Compound; Space group; System; measured; Theory; Remark; Calculated widest gap near the Fermi level [eV]; Calculated gap between filled and empty levels [eV]
cinnabar-type HgSe; -; Ge-on-Hg substitution, 1 of 12 replaced; undoped HgSe (F-43m): band gap = 0.0 eV (zero-gap material); mBEEF; -; 0.640; 0.640
chalcopyrite AgAlSe₂; -; Ta-on-Ag substitution, 1 of 10 replaced; undoped AgAlSe2 (chalcopyrite, I-42d): band gap = 2.55 eV; HLE17; -; 1.648; 0.000
AlSeO4F; P-1; neutral F vacancy, 28-atom cell; -; DFT-PBEsol; doubtful: the cell, or its vacuum, may be too small for this result; 1.345; 0.345
triclinic Mo₄SSe₃Te₄; P1; -; -; DFT-HSE06; -; 0.903; 0.903